Calculated properties

Task: estimate the GGA-PBEsol result for the band of the bend of OH bonded to Hf and Si (mixed with the Si-O stretch of OH bonded to Si; bend of OH bonded to Si; the higher in wavenumber of 2 such; 2 modes per cell) at the reacting site before the step Hf-O-H* + TiCl4 → Hf-O-TiCl3* + HCl (earlier: HfCl4 binds at O-H and loses Cl as HCl, then H2O replaces the grafted group's Cl with OH, releasing HCl (three times)) on α-cristobalite SiO₂(101) with a single-silanol density of 4.9 nm⁻² (1.6 nm² cell) (remark: not checked against measurements).
Answer: surface-normal component of the infrared intensity per cell 270 km/mol